We ran DD-RSH-CAM on Zn in an interstitial position (Zn_{i}) in 4H-SiC and found that its distance from the Zn atom to its nearest neighbour, C (charge 0) is 1.87 Å.